Calculated properties

harmonic transition-state theory on rev-vdW-DF2 gives the reaction Si2H6* → SiH3SiH2* + H* on Si-terminated tetragonal WSi2(112) precovered with 4.8 CH3 per nm² (1.24 nm² cell) (remark: this method missed its lab check on clean surfaces' barriers) a log10 of the forward rate constant in s⁻¹ at 200 °C of 3.3, a log10 of the forward rate constant in s⁻¹ at 300 °C of 4.6, a log10 of the forward rate constant in s⁻¹ at 400 °C of 5.5 and a decadic logarithm of the reactive sticking coefficient at 300 °C in the absence of blocking by the layer of -8.8.
harmonic transition-state theory on optB88-vdW//rev-vdW-DF2 gives the reaction SiH4* + F* → SiH3* + HF* on Ru/Si-terminated CsCl-type RuSi(110) precovered with 12.3 F per nm² (slab area 0.97 × 10⁻¹⁴ cm² per cell) (remark: the same calculation in rev-vdW-DF2 missed its lab check on clean surfaces' barriers; the surface itself rearranges; the layer rearranges into a lower form than its reference; an adsorbed state may be short-lived; only a state on top of the layer, and a chemisorbed one may have been missed; it may split as it lands; the layer has a lower arrangement that the search missed; may include a further rebuilding of the surface) a log10 of the forward rate constant in s⁻¹ at 200 °C, per site at unit coverages of -7.7, a log10 of the forward rate constant in s⁻¹ at 300 °C, per site at unit coverages of -4.5 and a log10 of the forward rate constant in s⁻¹ at 400 °C, per site at unit coverages of -2.2.
harmonic transition-state theory on optB88-vdW//rev-vdW-DF2 predicts that the reaction RuCp2* → Ru(Cp)* + (Cp)* on Al/Ru-terminated RuAl(110) (remark: the same calculation in rev-vdW-DF2 missed its lab check on barriers; the path may rise further; only an estimate, as no saddle converged) has a log10 of the forward rate constant in s⁻¹ at 200 °C of -7.3, a log10 of the forward rate constant in s⁻¹ at 300 °C of -3.8, a log10 of the forward rate constant in s⁻¹ at 400 °C of -1.4, a log10 of the backward rate constant in site⁻¹ s⁻¹ at 300 °C and unit coverages of -20.1 and a log₁₀ of the surface reaction probability per collision from the gas phase at 300 °C of -12.8.
harmonic transition-state theory on optB88-vdW//rev-vdW-DF2 gives MoO2Br2* dissociation into MoOBr2* and O* on Si-terminated Mo3Si(110) with 7.4 preadsorbed Cl atoms per nm² (slab area 1.35 × 10⁻¹⁴ cm² per cell) (remark: the same calculation in rev-vdW-DF2 missed its lab check on clean surfaces' barriers; the layer rearranges into a higher form than its reference, and a lower one may exist; the saddle has no imaginary mode on a rigid slab; may be too fast, as any rise to the separated fragments isn't counted) a log10 of the forward rate constant in s⁻¹ at 200 °C of 2.5, a log10 of the forward rate constant in s⁻¹ at 300 °C of 4.1 and a log10 of the forward rate constant in s⁻¹ at 400 °C of 5.2.
harmonic transition-state theory on RPBE//rev-vdW-DF2 predicts that the H-elimination step cyclo[CH(CH2CH3)CH2CH2CH2CH2]* → cyclo[C(CH2CH3)CH2CH2CH2CH2]* + H* on an Rh(100) slab (remark: the reactant is unbound in this method, so this means little) has a log10 of the forward rate constant in s⁻¹ at 200 °C of 2.4, a log10 of the forward rate constant in s⁻¹ at 300 °C of 4.2 and a log10 of the forward rate constant in s⁻¹ at 400 °C of 5.4.
harmonic transition-state theory on optB88-vdW//rev-vdW-DF2 gives the reaction Ni(CH3CH(CH2)CH3)Cl* → NiCl* + CH3CH(CH2)CH3* on Al-terminated NiAl(100) (remark: the same calculation in rev-vdW-DF2 missed its lab check on barriers; the saddle has no imaginary mode on a rigid slab) a log10 of the forward rate constant in s⁻¹ at 200 °C of 8.1, a log10 of the forward rate constant in s⁻¹ at 300 °C of 9.0, a log10 of the forward rate constant in s⁻¹ at 400 °C of 9.6 and a log10 of the backward rate constant in site⁻¹ s⁻¹ at 300 °C and unit coverages of 6.3.
harmonic transition-state theory on rev-vdW-DF2 predicts that the decomposition of Al(CH3)2Cl* to Al(CH3)2* + Cl* over Al/Ir-terminated IrAl(110) in the presence of preadsorbed atomic fluorine (9.8 atoms/nm²) (slab area 1.02 × 10⁻¹⁴ cm² per cell) (remark: this method missed its lab check on clean surfaces' barriers; the surface itself rearranges; the layer rearranges into a higher form than its reference, and a lower one may exist; an adsorbed state may be short-lived; it may split as it lands; the layer has a lower arrangement that the search missed; the saddle has no imaginary mode on a rigid slab; the search may have missed a lower arrangement of the layer; may include a further rebuilding of the surface; may be too fast, as any rise to the separated fragments isn't counted) has a log10 of the forward rate constant in s⁻¹ at 200 °C of 11.5, a log10 of the forward rate constant in s⁻¹ at 300 °C of 11.6 and a log10 of the forward rate constant in s⁻¹ at 400 °C of 11.7.
harmonic transition-state theory on rev-vdW-DF2 gives the reaction Si(CH3)3(N(C(CH3)(NCH(CH3)2))(CH(CH3)2))* → Si(CH3)2(N(C(CH3)(NCH(CH3)2))(CH(CH3)2))* + CH3* on Co(0001) (remark: this method missed its lab check on barriers) a log10 of the forward rate constant in s⁻¹ at 200 °C of -3.0, a log10 of the forward rate constant in s⁻¹ at 300 °C of -0.9, a log10 of the forward rate constant in s⁻¹ at 400 °C of 0.5, a log10 of the backward rate constant in site⁻¹ s⁻¹ at 300 °C and unit coverages of -7.9 and a log₁₀ of the surface reaction probability per collision from the gas phase at 300 °C of -11.1.
harmonic transition-state theory on optB88-vdW//rev-vdW-DF2 predicts that Mo(PF3)6(a) → Mo(PF3)5(a) + PF3(a) on Mo(110) precovered with 6.8 × 10¹⁴ NH/cm² (slab area 1.75 × 10⁻¹⁴ cm² per cell) (remark: the same calculation in rev-vdW-DF2 missed its lab check on clean surfaces' barriers; only an estimate, as no saddle converged; may be too fast, as any rise to the separated fragments isn't counted) has a log10 of the forward rate constant in s⁻¹ at 200 °C of 3.1, a log10 of the forward rate constant in s⁻¹ at 300 °C of 4.8, a log10 of the forward rate constant in s⁻¹ at 400 °C of 6.0 and a decadic logarithm of the reactive sticking coefficient at 300 °C in the absence of blocking by the layer of -6.8.
harmonic transition-state theory on RPBE//rev-vdW-DF2 predicts that the reaction Co(acac)2* → Co(acac)* + acac* on Si-terminated CoSi2(111) precovered with 2.7 acac per nm² (1.49 nm² cell, acac: acetylacetonate) (remark: an adsorbed state may be short-lived; the barrier may be far too high, as the path may not begin at the reactant's lowest pose; the layer rearranges into a higher form than its reference, and a lower one may exist; the search may have missed a lower arrangement of the layer; may be too fast, as any rise to the separated fragments isn't counted; the reactant is unbound in this method, so this means little) has a log10 of the forward rate constant in s⁻¹ at 200 °C of -31.8, a log10 of the forward rate constant in s⁻¹ at 300 °C of -24.4 and a log10 of the forward rate constant in s⁻¹ at 400 °C of -19.3.
harmonic transition-state theory on rev-vdW-DF2 gives the dissociation of adsorbed TaI5 into adsorbed TaI4 and adsorbed I on the Al-terminated (110) surface of Al3Ta precovered with 5.7 I per nm² (slab area 1.4 × 10⁻¹⁴ cm² per cell) (remark: this method missed its lab check on clean surfaces' barriers; the layer rearranges into a higher form than its reference, and a lower one may exist; no saddle was found on the path; may be too fast, as any rise to the separated fragments isn't counted) a log10 of the forward rate constant in s⁻¹ at 200 °C of 7.5, a log10 of the forward rate constant in s⁻¹ at 300 °C of 8.6 and a log10 of the forward rate constant in s⁻¹ at 400 °C of 9.5.
harmonic transition-state theory on rev-vdW-DF2 predicts that the decomposition of HfNBr* into HfBr* and N* over Hf/N-terminated HfN(100) (remark: this method missed its lab check on barriers) has a log10 of the forward rate constant in s⁻¹ at 200 °C of -22.7, a log10 of the forward rate constant in s⁻¹ at 300 °C of -16.5, a log10 of the forward rate constant in s⁻¹ at 400 °C of -12.2 and a log10 of the backward rate constant in site⁻¹ s⁻¹ at 300 °C and unit coverages of 8.9.
harmonic transition-state theory on RPBE//rev-vdW-DF2 predicts that the reaction Ru(C6H6)(tmm)* + O* → Ru(CH2C(CH)CH2)(C6H6)* + OH* on Ru(0001) precovered with 10.1 O per nm² (1.59 nm² cell, tmm: trimethylenemethane) (remark: may be too fast, as any rise to the separated fragments isn't counted) has a log10 of the forward rate constant in s⁻¹ at 200 °C, per site at unit coverages of 0.0, a log10 of the forward rate constant in s⁻¹ at 300 °C, per site at unit coverages of 2.3 and a log10 of the forward rate constant in s⁻¹ at 400 °C, per site at unit coverages of 3.9.
harmonic transition-state theory on r2SCAN+rVV10//rev-vdW-DF2 gives the loss of one H atom from adsorbed CH3CH2C to the Ir(100) surface, leaving CH3CHC* and H* (remark: the same calculation in rev-vdW-DF2 missed its lab check on barriers) a log10 of the forward rate constant in s⁻¹ at 200 °C of 7.0, a log10 of the forward rate constant in s⁻¹ at 300 °C of 8.1, a log10 of the forward rate constant in s⁻¹ at 400 °C of 8.8 and a log10 of the backward rate constant in site⁻¹ s⁻¹ at 300 °C and unit coverages of 6.1.
harmonic transition-state theory on r2SCAN+rVV10//rev-vdW-DF2 gives the surface step Al(N(CH3)2)3(a) → Al(N(CH3)2)2(a) + N(CH3)2(a) over the Al-terminated (10-11) surface of Ni2Al3 (remark: the same calculation in rev-vdW-DF2 missed its lab check on barriers) a log10 of the forward rate constant in s⁻¹ at 200 °C of 4.5, a log10 of the forward rate constant in s⁻¹ at 300 °C of 6.0, a log10 of the forward rate constant in s⁻¹ at 400 °C of 7.1, a log10 of the backward rate constant in site⁻¹ s⁻¹ at 300 °C and unit coverages of 4.3 and a log₁₀ of the surface reaction probability per collision from the gas phase at 300 °C of 0.0.
harmonic transition-state theory on RPBE//rev-vdW-DF2 gives the reaction SiH2Cl2* → SiH2Cl* + Cl* on Si-terminated NiSi2(111) precovered with 15.6 Ni per nm² (1.15 nm² cell) (remark: an adsorbed state may be short-lived; it may split as it lands) a log10 of the forward rate constant in s⁻¹ at 200 °C of 8.3, a log10 of the forward rate constant in s⁻¹ at 300 °C of 9.0 and a log10 of the forward rate constant in s⁻¹ at 400 °C of 9.5.